r2SCAN run on PbSi29N40 [#6] finished: net magnetic moment μ = 0.0 Bohr magnetons per atom
r2SCAN run on Sr2NiNbO6 [I4/m] (remark: the magnetic order is undecided) finished: net magnetic moment μ = 0.0 Bohr magnetons per atom